hexagonal Ba3CaTe2S3 in #176, (10-10) surface by r2SCAN+rVV10 => surface energy γ 0.39 J/m^2
orthorhombic CaCoO3 (calcium cobalt oxide) in #62, (121) surface by r2SCAN => surface energy γ 0.86 J/m^2
trigonal NaIrSe2 (sodium iridium selenide) in #164, (0001) surface by r2SCAN+rVV10 => surface energy γ 0.71 J/m^2
Ca2MoO5 in C2, (001) surface by r2SCAN => surface energy γ 0.63 J/m^2
rhombohedral NiPtCr2O6 (nickel platinum chromium oxide) in #146, (0001) surface by r2SCAN+U => surface energy γ 1.65 J/m^2
triclinic Cs2TiSnW2O8(AsO4)2 in #1, (001) surface by r2SCAN (remark: may be polar) => surface energy γ 0.73 J/m^2
hexagonal Y-Mn-Co compound YMnCo4 in #187, (30-31) surface by r2SCAN => surface energy γ 2.09 J/m^2
trigonal Lu3SiSe2 in #164, (01-13) surface by r2SCAN => surface energy γ 0.82 J/m^2
cubic Cs-Zn-Sn compound Cs2Zn3Sn2 in #199, (211) surface by r2SCAN (remark: perhaps lowered by a distortion) => surface energy γ 0.35 J/m^2
tetragonal Sr6CaBi2F10 (strontium calcium bismuth fluoride) in #139, (101) surface by r2SCAN => surface energy γ 0.61 J/m^2
orthorhombic CoO2 (cobalt oxide) in #62, (101) surface by r2SCAN => surface energy γ 1.59 J/m^2
rhombohedral Ti4GeB4N in #160, (01-18) surface by r2SCAN => surface energy γ 2.38 J/m^2
monoclinic BaZnI4 (barium zinc iodide) in #14, (30-1) surface by r2SCAN => surface energy γ 0.10 J/m^2
rhombohedral ZnSc8Hf6N15 (zinc scandium hafnium nitride) in #166, (0001) surface by r2SCAN => surface energy γ 0.80 J/m^2
LiTe3 in Im-3m, (310) surface by r2SCAN+rVV10 => surface energy γ 0.34 J/m^2
cubic Mg-Pt-Ga compound Mg4Pt7Ga6 in #229, (110) surface by r2SCAN => surface energy γ 1.36 J/m^2
rhombohedral NiGeO3 in #148, (0001) surface by r2SCAN+U => surface energy γ 1.05 J/m^2
Ba3MgTe2S3 in P-62m, (10-10) surface by r2SCAN+rVV10 => surface energy γ 0.39 J/m^2
Cs6AuCd in Amm2, (122) surface by r2SCAN+rVV10 => surface energy γ 0.13 J/m^2
cubic ZnS (zinc sulfide) in #205, (111) surface by r2SCAN => surface energy γ 0.38 J/m^2
orthorhombic Cu2GeTe3 in #62, (010) surface by r2SCAN => surface energy γ 0.19 J/m^2
orthorhombic Sr2PtSb2 (strontium platinum antimonide) in #36, (130) surface by r2SCAN => surface energy γ 0.64 J/m^2
orthorhombic Ti-Pd-Pb compound TiPdPb in #42, (311) surface by r2SCAN (remark: may be polar) => surface energy γ 1.27 J/m^2
monoclinic CaMg(O2)2 in #14, (010) surface by r2SCAN+rVV10 => surface energy γ 0.95 J/m^2
tetragonal Sc-Mn-Pt compound ScMnPt2 in #123, (211) surface by r2SCAN => surface energy γ 1.72 J/m^2
cubic Li-Pd compound Li3Pd in #225, (111) surface by r2SCAN => surface energy γ 0.70 J/m^2
Mn3Al4Ge2 in C2, (201) surface by r2SCAN => surface energy γ 1.13 J/m^2
hexagonal ScBr3 (scandium bromide) in #193, (10-10) surface by r2SCAN+rVV10 => surface energy γ 0.10 J/m^2
rhombohedral NiCr2GeO6 in #146, (0001) surface by r2SCAN+U => surface energy γ 1.60 J/m^2
CrB-type MnB, (101) surface by r2SCAN => surface energy γ 2.52 J/m^2
orthorhombic Sb2Te3 in #62, (102) surface by r2SCAN+rVV10 => surface energy γ 0.23 J/m^2
Ga4GeSe4 in I-4, (110) surface by r2SCAN+rVV10 => surface energy γ 0.58 J/m^2